cubic Y-Ir-Cu compound Y₄IrCu₃ [Im-3m, cubic], V(Y) (q = 0) by DFT (r2SCAN) -> change of the net moment by a vacancy 0.00 μB
monoclinic gadolinium tantalum oxide (GdTa₃O₉) [P2₁/m, monoclinic] by r²SCAN+rVV10 -> shear modulus 94 GPa, Young's modulus 234 GPa
tetragonal V-Al compound V₅Al₄ [I4/mmm, tetragonal] by DFT (r2SCAN) -> formation energy -0.21 eV per atom
tetragonal cadmium tin antimonide (CdSnSb₂) [I-42d, tetragonal], (100) face by r²SCAN+rVV10 -> surface energy 0.57 J/m²
orthorhombic bismuth indium telluride (BiInTe) [Pbam, orthorhombic] by r²SCAN+rVV10 -> formation energy -0.31 eV per atom
ScGa7N8 [Cm], V on Sc's site by the study of a defect in HSE06 (with r²SCAN's lattice and size correction) -> defect's donor level by HSE06, below the conduction-band bottom 1.33 eV, defect's deepest level by HSE06, from the nearer band edge 1.33 eV
tetragonal Na-Pd-Ag compound NaPd₂Ag [I4/mmm, tetragonal], (112) face by DFT (r2SCAN) -> work function 3.67 eV
tetragonal Ag₈Cu₈Hg₇MnGe₈S₃₂ [I-4, tetragonal] by DFT (r2SCAN) -> density 5.41 g/cm³, energy above competing phases 8 meV/atom, cohesive energy 3.27 eV/atom